Calculated properties

CoGaGe in P4/nmm; LDA (remark: doubtful); atomic volume 13 Å3/atom
Hf4ZnInC2 in P-6m2; r2SCAN; atomic volume 17 Å3/atom
Cs2CdGeS4 in I-4; HSE06; atomic volume 31 Å3/atom
MoPd8 in I4/mmm; PET-OMAD-S (machine-learned potential); atomic volume 15 Å3/atom
MgCaO2 in Pmmn; r2SCAN; atomic volume 12 Å3/atom
Sr4MgZnSb3As in Cm; r2SCAN; atomic volume 32 Å3/atom
Y2OI2 in C2/m; r²SCAN+D3(BJ); atomic volume 29 Å3/atom
ordered Zr0.5Ti0.5As in R3m; PBEsol; atomic volume 18 Å3/atom